Computed values

Q: What does r²SCAN+U+rVV10 fit to orders, mean field give for tetragonal NiInCl3 (I4/mcm) (transition: Néel)?
A: The molecular-field Néel point (fit to ordered spin states) is 523 K.

Q: What does r²SCAN+U fit to orders, mean field give for hexagonal RbVF3 (P6_3/mmc) (transition: Néel)?
A: The molecular-field Néel point (fit to ordered spin states) is 385 K.

Task: estimate the r²SCAN+U fit to orders, mean field result for orthorhombic Mn2O3 (Pbcn) (transition: Néel).
Answer: molecular-field Néel point (fit to ordered spin states) 158 K

Task: estimate the r²SCAN+U fit to orders, mean field result for tetragonal CoFe2O2F4 (P4_2/mnm) (transition: Néel).
Answer: molecular-field Néel point (fit to ordered spin states) 340 K

Task: estimate the r²SCAN+U+rVV10 fit to orders, mean field result for cubic perovskite TlMnCl3 (transition: Néel).
Answer: molecular-field Néel point (fit to ordered spin states) 174 K

Task: estimate the r²SCAN+U fit to orders, mean field result for orthorhombic TiCl2F (Immm) (transition: Néel).
Answer: molecular-field Néel point (fit to ordered spin states) 45 K

Q: What does r²SCAN+U fit to orders, mean field give for orthorhombic CoF3 (Cmmm) (transition: Néel)?
A: The molecular-field Néel point (fit to ordered spin states) is 888 K.

Q: What does r²SCAN+U+rVV10 fit to orders, mean field give for VCl2 (P-31c) (transition: Néel)?
A: The molecular-field Néel point (fit to ordered spin states) is 385 K.